Calculated properties

MACE-MPA-0 (machine-learned potential) predicts that hexagonal ScAuGe (P6₃mc) (uniaxially strained by -1% along [11-20]) has a strain energy of 0.561 meV/atom and a uniaxial stress (tension positive) of -0.948 GPa.